Calculated properties

NaSrP (space group P-62m) by r2SCAN+rVV10 => formation energy -1.00 eV/atom
C16H8Cl2Cu2N4O2 (space group P-1), holes by r2SCAN+SOC (remark: The undoped crystal's own electrons and holes change the coefficient by 10 μV/K or more up to 10¹⁹ per cm³ at 300 K, up to 10²⁰ at 600 K and up to 10²¹ at 900 K, and the second set's often at heavier doping and lower temperature too. Those values hang on the gap, and on giving electrons and holes the same relaxation time. r2SCAN usually makes a gap too narrow. HSE06 gives these bands a gap of 0.80 eV; The holes are so heavy that they may hop rather than move in bands, which the calculation assumes) => Seebeck coefficient at 600 K (doping 1e+18 per cm³) 96 μV/K, Seebeck coefficient at 600 K (doping 1e+19 per cm³) 107 μV/K, Seebeck coefficient at 600 K (doping 1e+20 per cm³) 195 μV/K, Seebeck coefficient at 600 K (doping 1e+21 per cm³) 180 μV/K